Compound & Symmetry & Method & Birefringence Δn & n & expt. \\
\hline
orthorhombic HgCl$_{2}$ & Pnma, No. 62 & r2SCAN, of the electrons alone, at long wavelengths & 0.243 & 1.913 & refractive index = 1.97 (at 589 nm, higher of two listed values) \\
monoclinic PbBrCl$_{3}$ & P2$_{1}$/m, No. 11 & r2SCAN, of the electrons alone, at long wavelengths & 0.689 & 2.073 & - \\